DFT results

According to PBEsol, Ta₅Nb₃ (P4/mmm, #123) has a calculated energy band gap of 0.00 eV.
According to HSE06+D3(BJ), C26H26Br2N2Te3 (P-1) (remark: doubtful) has a harmonic mean of the directional hole effective masses of 3.666 m0.
At the HSE06 level, GeSiO₄ (I4₁md, #109) (-3% biaxial strain in the (001) plane) shows a calculated energy band gap of 5.74 eV.
According to HSE06, LaZrNi₂Ge₂ (P3̄m1, #164) (remark: doubtful: it includes the strain energy of another functional's geometry) has a ΔHf of -0.87 eV per atom.
At the MS-B86bl level, Zr₃Nb₂C₄ (C2/m, #12) (on the lattice of Ti3Nb2C4) shows an average DOS within approximately ±0.2 eV of the Fermi level of 0.298 states/eV per atom.
According to EAM (force field), Fe₆Co₂PdNi (P4mm, #99) (remark: doubtful: it relaxed to a cell whose proportions differ from the given one's by over 8%) has an elastic stiffness coefficient c44 of 113.3 GPa, a ν (Hill average) of 0.340, a longitudinal wave velocity of the polycrystalline aggregate of 5.374 km s⁻¹, a polycrystalline shear wave velocity of 2.648 km s⁻¹ and a Debye temperature (elastic) of 388.5 K.
At the BLYP level, Mo2CrTiN4 (P-3m1) shows an average DOS within approximately ±0.2 eV of the Fermi level of 0.499 states/eV per atom.
According to r2SCAN, Ag₅Li₃ (P4/mmm, #123) (+1% biaxial strain in the (110) plane) has an atomic volume of 17.7 Å³ per atom.
According to r2SCAN, ReNiSn (P4̄3m, #215) has a crystal density of 11.99 g/cm³, a mean nearest-neighbour distance of 2.522 Å and a unit-cell parameter a of 5.862 Å.
According to SevenNet-l3i5 (machine-learned potential), TiNi₅ (Cmmm, #65) has a ΔHf of -0.34 eV per atom.
According to SevenNet-l3i5+D3(BJ) (machine-learned potential), Cd₂OSe (I4̄2d, #122) has an atomic volume of 21.7 Å³ per atom.
At the BEEF-vdW level, Ti₂RuCoSb₂ (R3m, #160) shows a ΔHf of -0.48 eV per atom.
According to r2SCAN, Sr₃Al₃Si₂SbO₁₄ (P321, #150) has a ΔHf of -3.15 eV per atom.
According to r2SCAN, ilmenite-type ZnSnO₃ has an atomic volume of 11.5 Å³ per atom.
At the r²SCAN+rVV10 level, V₂TiS₄Se₂ (P3m1, #156) shows an average DOS within approximately ±0.2 eV of the Fermi level of 0.161 states/eV per atom, a spin polarization P close to the Fermi level of 4.41 % and a maximum local spin moment of 1.089 μ_B.
At the AM05 level, MgLuPd4In2 (R-3m) (+1.5% uniaxial strain along [0001]) shows a calculated energy band gap of 0.00 eV.
At the r²SCAN+D3(BJ) level, C₂N₂Te₃ (Pnma, #62) (remark: doubtful) shows a harmonic mean of the directional hole effective masses of 0.851 m0.
According to PBEsol, L12 FePt₃ (Pm3̄m, #221) (remark: not the ground state) has an average DOS within approximately ±0.2 eV of the Fermi level of 1.201 states/eV per atom, a mean Fermi speed of 3.058 10⁵ m/s, a spin polarization P close to the Fermi level of -42.82 % and a maximum local spin moment of 3.197 μ_B. Experiment gives it an ordered moment of 3.3 μB (for Fe).
At the HSE06 level, In3AuSb4 (P4/mmm) (remark: doubtful: it includes the strain energy of another functional's geometry) shows a ΔHf of 0.00 eV per atom.
According to HSE06, MnZn2WO6 (P1) (spins 120° spiral) has a maximum local spin moment of 4.506 μ_B and an energy relative to the solution from a ferromagnetic initial guess of -8.270 meV per Mn atom.
At the PBEsol level, Ti₂NbVSi₄ (Pmmm, #47) (-4.5% biaxial strain in the (010) plane) shows a calculated energy band gap of 0.00 eV.
At the PBEsol level, Hg₂Zn₄S₃Se₃ (P3m1, #156) shows a calculated energy band gap of 0.46 eV.
At the r2SCAN level, Sr₂ZrSnO₆ (P2₁/c, #14) shows a ΔHf of -3.10 eV per atom.
According to PET-OMat-S (machine-learned potential), Ni₂ZnSn₄ (R3̄m, #166) has a ΔHf of -0.17 eV per atom.